First-principles data

* ZnCd3Cl6Br2 (P3m1): PBE+D3(BJ) (remark: doubtful: the cell and its end members may not have kept one structure) energy of mixing ΔE_mix (reference states: Cd₂Cl₃Br and Zn₂Cl₃Br, both in space group P3m1) 10.94 meV/atom
* ordered Zn₀.₇₅Cd₀.₂₅Cl₁.₅Br₀.₅ (P3m1, trigonal): PBE+D3(BJ) (remark: doubtful: the cell and its end members may not have kept one structure) energy of mixing ΔE_mix (reference states: Cd₂Cl₃Br and Zn₂Cl₃Br, both in space group P3m1) 11.15 meV/atom